First-principles data

With r2SCAN + SOC, we obtain for YCu4Al8 (I4/mmm) (r2SCAN lattice parameters and atomic positions) a Sharvin conductance per unit area through the (001) plane of 0.452 ×10¹⁵ S/m², a Sharvin conductance per unit area through the (100) plane of 0.407 ×10¹⁵ S/m², a Sharvin conductance per unit area through the (110) plane of 0.439 ×10¹⁵ S/m², a Sharvin conductance per unit area through the (101) plane of 0.439 ×10¹⁵ S/m² and a Sharvin conductance per unit area through the (111) plane of 0.435 ×10¹⁵ S/m².
Calculations on SrAu2 (Imma) (r2SCAN-optimized geometry with lattice parameters a < b < c) with r2SCAN yield a Sharvin conductance per unit area through the (111) plane of 0.405 ×10¹⁵ S/m².
With r2SCAN, we obtain for YAgPb (P-62m) (r2SCAN structure) a Sharvin conductance per unit area through the (0001) plane of 0.0886 ×10¹⁵ S/m², a Sharvin conductance per unit area through the (10-10) plane of 0.0513 ×10¹⁵ S/m², a Sharvin conductance per unit area through the (11-20) plane of 0.0509 ×10¹⁵ S/m² and a Sharvin conductance per unit area through the (10-11) plane of 0.0820 ×10¹⁵ S/m².
With r2SCAN + SOC, we obtain for TiPtSi (Pnma) (r2SCAN structure, axes b < a < c) a Sharvin conductance per unit area through the (001) plane of 0.0699 ×10¹⁵ S/m², a Sharvin conductance per unit area through the (100) plane of 0.0588 ×10¹⁵ S/m², a Sharvin conductance per unit area through the (010) plane of 0.0775 ×10¹⁵ S/m², a Sharvin conductance per unit area through the (110) plane of 0.0741 ×10¹⁵ S/m², a Sharvin conductance per unit area through the (101) plane of 0.0615 ×10¹⁵ S/m² and a Sharvin conductance per unit area through the (011) plane of 0.0762 ×10¹⁵ S/m².
Calculations on TiNiSi-type LaPdSn (geometry optimized at the r²SCAN level, axis convention b < a < c) with PBEsol yield a Sharvin conductance per unit area through the (111) plane of 0.399 ×10¹⁵ S/m².
Calculations on YNi4Si (Cmmm) (r2SCAN structure, axes c < a < b) with r2SCAN yield a Sharvin conductance per unit area through the (111) plane of 0.660 ×10¹⁵ S/m².
Calculations on YIrGe (Pnma) (geometry optimized at the r²SCAN level, axis convention b < a < c) with r2SCAN + SOC yield a Sharvin conductance per unit area through the (001) plane of 0.213 ×10¹⁵ S/m², a Sharvin conductance per unit area through the (100) plane of 0.196 ×10¹⁵ S/m², a Sharvin conductance per unit area through the (010) plane of 0.265 ×10¹⁵ S/m², a Sharvin conductance per unit area through the (110) plane of 0.250 ×10¹⁵ S/m², a Sharvin conductance per unit area through the (101) plane of 0.212 ×10¹⁵ S/m² and a Sharvin conductance per unit area through the (011) plane of 0.273 ×10¹⁵ S/m².
Calculations on TiNiSi-type YPdAl (geometry optimized at the r²SCAN level, axis convention b < a < c) with HSE06 yield a Sharvin conductance per unit area through the (111) plane of 0.403 ×10¹⁵ S/m².
Calculations on L12 Pt3Ag (Pm-3m) (r2SCAN lattice parameters and atomic positions) with r2SCAN + SOC yield a Sharvin conductance per unit area through the (001) plane of 0.985 ×10¹⁵ S/m², a Sharvin conductance per unit area through the (110) plane of 0.987 ×10¹⁵ S/m² and a Sharvin conductance per unit area through the (111) plane of 0.972 ×10¹⁵ S/m².
Calculations on SrAuIn (Pnma) (geometry optimized at the r²SCAN level, axis convention b < a < c) with r2SCAN + SOC yield a Sharvin conductance per unit area through the (001) plane of 0.262 ×10¹⁵ S/m², a Sharvin conductance per unit area through the (100) plane of 0.199 ×10¹⁵ S/m², a Sharvin conductance per unit area through the (010) plane of 0.288 ×10¹⁵ S/m², a Sharvin conductance per unit area through the (110) plane of 0.273 ×10¹⁵ S/m², a Sharvin conductance per unit area through the (101) plane of 0.239 ×10¹⁵ S/m² and a Sharvin conductance per unit area through the (011) plane of 0.292 ×10¹⁵ S/m².
With RPBE, we obtain for YCo2Si2 (I4/mmm) (remark: not checked against measurements) a Sharvin conductance per unit area through the (001) plane of 0.587 ×10¹⁵ S/m², a Sharvin conductance per unit area through the (100) plane of 0.469 ×10¹⁵ S/m², a Sharvin conductance per unit area through the (110) plane of 0.464 ×10¹⁵ S/m², a Sharvin conductance per unit area through the (101) plane of 0.495 ×10¹⁵ S/m², a Sharvin conductance per unit area through the (111) plane of 0.486 ×10¹⁵ S/m² and an orientation-averaged ballistic conductance per unit area of 0.524 ×10¹⁵ S/m².
Calculations on hcp Mg (P6_3/mmc) (r2SCAN lattice parameters and atomic positions) with HSE06 yield a Sharvin conductance per unit area through the (0001) plane of 0.738 ×10¹⁵ S/m², a Sharvin conductance per unit area through the (10-10) plane of 0.700 ×10¹⁵ S/m², a Sharvin conductance per unit area through the (11-20) plane of 0.709 ×10¹⁵ S/m² and a Sharvin conductance per unit area through the (10-11) plane of 0.725 ×10¹⁵ S/m².